Simulation summary

HSE06 gives lithium metathiogermanate (Imm2) (remark: without LO-TO splitting) a highest optical phonon frequency at Γ of 443 cm⁻¹.
PBEsol predicts that Y2NBi (P4/nmm) (remark: without LO-TO splitting) has a highest optical phonon frequency at Γ of 504 cm⁻¹.
PET-OMAD-S (machine-learned potential) predicts that RbIn<sub>4</sub>I<sub>5</sub> (I4/m) (remark: without LO-TO splitting) has a highest optical phonon frequency at Γ of 114 cm⁻¹.
PET-OMAD-S (machine-learned potential) predicts that Be<sub>4</sub>Zn<sub>2</sub>S<sub>3</sub>Se<sub>3</sub> (P3m1) (remark: without LO-TO splitting) has a highest optical phonon frequency at Γ of 605 cm⁻¹.